r2SCAN meta-GGA gives H-decorated C_Si near the interface of SiO2 on 4H-SiC(11-20) (0.9 Å into the 4H-SiC from interface 1) (remark: one site in one model; the same calculation in HSE06 missed its lab check) a transition level above valence band of 4H-SiC (+1/-1) of 1.24 eV.